Simulation summary

1. Hg1 S3 Se3 Zn5 (space group Pmm2): r2SCAN meta-GGA magnetization M 0.0 μB per atom
2. RbScTiV2O8 (space group Cm): r²SCAN+U (remark: the magnetic order is undecided) magnetization M 0.2 μB per atom
3. potassium bismuth vanadium oxide K2BiVO6 (space group Pnma): r2SCAN meta-GGA magnetization M 0.0 μB per atom
4. Cl2 Gd2 O4 Te1 Y2 (space group I4/mmm): r2SCAN meta-GGA magnetization M 0.0 μB per atom
5. Tl2CdSiTe4 (space group I-42m): HSE06 hybrid DFT magnetization M 0.0 μB per atom
6. Fe8Co3Au intermetallic (space group P4/nmm): r2SCAN meta-GGA (remark: the magnetic order is undecided) magnetization M 2.3 μB per atom
7. O12 Si3 W2 (space group P321): r2SCAN meta-GGA magnetization M 0.0 μB per atom
8. rutile-type RhO2: DFT (PBEsol) magnetization M 0.0 μB per atom
9. Cs3AsTe3 (space group R3m): r²SCAN+rVV10 magnetization M 0.0 μB per atom
10. As1 S3 Tl3 (space group P213): r²SCAN+rVV10 magnetization M 0.0 μB per atom
11. F7 O4 Tb5 (space group Aem2): r2SCAN meta-GGA (remark: 4f moments left out) magnetization M 0.0 μB per atom
12. Cd2SiO4 (space group Fd-3m): r2SCAN meta-GGA magnetization M 0.0 μB per atom
13. calcium lead tin telluride CaPbSnTe3 (space group I4mm): r²SCAN+rVV10 magnetization M 0.0 μB per atom
14. ReB (space group P-6m2): r2SCAN meta-GGA magnetization M 0.0 μB per atom
15. cadmium phosphide CdP (space group Pbca): r²SCAN+rVV10 magnetization M 0.0 μB per atom
16. Ba3 Na2 O16 P4 Zr1 (space group P-3): r2SCAN meta-GGA magnetization M 0.0 μB per atom